Calculated properties

1. SiAs2Te4 (P42/m): a fit to the RPA's screening (on r²SCAN's bands) range-separation parameter μ 1.13 Å⁻¹
2. triclinic Mg2V2O7: a fit to the RPA's screening (on r²SCAN's bands) range-separation parameter μ 1.35 Å⁻¹